| Formula | Symmetry | System | Method | Remark | Vacuum work function [eV] |
|---|---|---|---|---|---|
| Tl2CdGeSe4 | I-42m | (001) surface, 13.4 Å film | r2SCAN meta-GGA | doubtful | 5.4 |
| hexagonal Ca3AuSn3Ge2 | P-62m | (10-10) surface plane, thickness t = 13.0 Å | GGA-PBEsol | - | 3.1 |
| tetragonal Y2Pt2Bi | P4/mbm | (100) surface plane, thickness t = 3.9 Å | HSE06 hybrid DFT | doubtful | 4.3 |
| Au2AgZn4 | R-3m | (0001) surface, 6.9 Å film | HSE12s | doubtful | 4.0 |
| Ir2Pt | - | (010)-oriented film, approx. thickness 12 Å, Cu instead of the outermost Ir | TM | - | 5.1 |
| Ag2Cu7 | C2/m | (100) surface, 10.4 Å film | HSE06 hybrid DFT | - | 4.3 |
| orthorhombic TiNbSi4 | F222 | (110) surface plane, thickness t = 8.3 Å | rev-vdW-DF2 | - | 4.4 |
| PdNi5 | P-6m2 | (11-20) surface, 7.6 Å film | HISS | - | 4.4 |